1. Ta-Au-Al compound Ta2AuAl [P4mm, tetragonal], (1 1 0) surface, 10.1 Å thick film: r²SCAN+SOC (remark: doubtful: it includes the strain energy of another functional's geometry) γ_surf 2.05 J/m^2
2. Fe-W compound FeW3 [Fm-3m, cubic]: PET-OMat-S (machine-learned potential) VRH shear modulus G 80.74 GPa, Young's modulus (Voigt–Reuss–Hill average) 217.9 GPa, elastic tensor component C11 305.7 GPa, elastic tensor component C12 208.9 GPa, elastic tensor component C44 113.8 GPa, Poisson's ratio (Voigt–Reuss–Hill average) 0.349
3. Mg2RuFeO6 [R3], neutral Mg vacancy (site 1 of 2), 40-atom cell: DFT-r2SCAN (remark: doubtful: the moment doesn't fit the electron count, so bands are partly filled on this k-mesh) computed maximum bandgap in the neighbourhood of the Fermi energy 0.673 eV, computed energy gap between occupied and unoccupied states 0.000 eV
4. Ca-Hg compound CaHg, film with its surfaces parallel to the (110) planes, thickness ≈ 10 Å, Zn substituted for the outermost Hg: PBEsol+D3 DOS within ~0.2 eV of EF 0.793 states/eV per atom
5. AuAg2Sn [I-4m2], Cd substituting for Au, 1 in 8: r²SCAN+SOC (remark: doubtful: it includes the strain energy of another functional's geometry) substitutional energy 0.49 eV
6. Ca3MgC6 [Pm]: DFT-HSE06 mass density 2.271 g/cm3, average nearest-neighbor distance ⟨dNN⟩ 1.749 Å, a-axis length 5.682 Å, b 4.127 Å, cell parameter along the c axis 6.765 Å, conventional-cell β 92.91 degrees
7. Al1 As5 Ga5 Sb1 [Pm, monoclinic], neutral interstitial gallium, 24-atom host supercell: PBEsol+D3 computed energy gap between occupied and unoccupied states 0.000 eV
8. nickel bismuth telluride NiBiTe [P3m1, trigonal]: r²SCAN+rVV10 (remark: doubtful: it includes the strain energy of another functional's geometry) formation energy -0.17 eV atom⁻¹
9. Hf-Mo-Pt compound Hf2MoPt [Fm-3m, cubic], silver substituting for platinum, 1 out of 8: DFT-PBEsol DOS within ~0.4 eV of EF 0.457 states/eV per atom
10. potassium lithium rhodium fluoride KLiRhF6 [P312, trigonal], (11-20) surface, 7.8 Å thick film: HISS maximum atom-resolved spin moment 0.722 μB
11. Hf2 Ir8 Ti1 Zn4 Zr1 [Imm2, orthorhombic]: MACE-MPA-0 (machine-learned potential) average volume per atom 15.3 Å³ per atom
12. Ba4 Cl4 Si1 [C2/m, monoclinic]: DFT-PBEsol average volume per atom 38.5 Å³ per atom
13. F1 I2 K1 Sn1 [P2_1/m, monoclinic]: DFT (LDA) (remark: doubtful) effective mass of electrons 0.56 m_0
14. SrAgAl5Ga [P4mm]: PET-OMAD-S (machine-learned potential) VRH shear modulus G 31.01 GPa, Young's modulus (Voigt–Reuss–Hill average) 79.93 GPa, highest Gamma-point phonon wavenumber of the calculated cell 346.1 cm^-1, energy of mixing ΔE_mix (reference states: SrAgAl6 and SrAgGa6, both in space group P4/mmm) -42.41 meV atom⁻¹, Poisson's ratio (Voigt–Reuss–Hill average) 0.289, longitudinal sound velocity vl (polycrystalline) 5.018 km/s
15. silver chromium telluride AgCrTe2 [R-3m, rhombohedral], (11-20) surface, 7.9 Å thick film: DFT-r2SCAN γ_surf 0.43 J/m^2
16. tantalum dioxide fluoride (TaO2F) [Ima2, orthorhombic], molybdenum substituting for tantalum, 1 out of 8: DFT-PBEsol a-axis length 5.609 Å, b 5.623 Å, cell parameter along the c axis 7.659 Å, average of the 6 shortest interatomic distances from the doping site 1.952 Å, relative variation of the volume per atom -0.627 %
17. mercury zinc sulfide Hg4ZnS5 [I-4m2, tetragonal], (1 0 0) surface, 6.1 Å thick film: DFT-PBEsol ionisation energy 5.51 eV
18. Br3 Cl1 Mg1 Rb2 [Immm, orthorhombic], (1 0 0) surface, 5.0 Å thick film: DFT-HSE06 computed VBM–CBM gap 4.88 eV
19. rock-salt cadmium monosulfide [Fm-3m, cubic], scandium substituting for cadmium, 1 out of 16: optPBE-vdW computed maximum bandgap in the neighbourhood of the Fermi energy 0.274 eV, computed energy gap between occupied and unoccupied states 0.000 eV [experimental value: undoped CdS (P63mc): band gap = 2.4 eV (bulk)]
20. barium copper arsenide BaCuAs [P6_3/mmc, hexagonal], neutral arsenic monovacancy, pure-element reservoirs, 24-atom supercell: DFT-HSE06 (remark: doubtful: it includes the strain energy of another functional's geometry) formation enthalpy 3.89 eV
21. ZnO [I4cm], (110) surface, 9.0 Å film: rigid-ion Morse (force field) γ_surf 1.01 J/m^2
22. C1 Si3 Sn1 [R3m, rhombohedral], (11-20) surface, 5.5 Å thick film: optPBE-vdW workfunction 4.66 eV
23. Ba-Pt-Sn compound BaPtSn3 [Fmm2, orthorhombic]: DFT-r2SCAN DOS within ~0.4 eV of EF 0.357 states/eV per atom, VRH shear modulus G 29.67 GPa, Young's modulus (Voigt–Reuss–Hill average) 77.76 GPa, Poisson's ratio (Voigt–Reuss–Hill average) 0.310, longitudinal sound velocity vl (polycrystalline) 3.579 km/s, polycrystalline transverse sound velocity 1.877 km/s
24. tantalum tungsten molybdenum nitride Ta2WMo5N8 [P3m1, trigonal], phosphorus substituting for nitrogen (site 3 of 8), P doping level: 12.5%: rev-vdW-DF2 DOS within ~0.4 eV of EF 0.413 states/eV per atom